First-principles data

crystal  method  Ti-N bond length within the adsorbate [Å]
TiCpNCl3 adsorbed on N/Ti-terminated TiN(100)  rev-vdW-DF2  1.78